Calculated properties

When the reaction GaMe3 → GaMe2* + Me* (dissociative adsorption) on bare Mo(110) (1.12 nm² cell) is calculated with r2SCAN+rVV10, the transition-state interatomic distance of the Ga–C bond broken in the reaction is 2.21 Å and the minimum possible magnitude of the imaginary frequency at the saddle point is 47 cm⁻¹.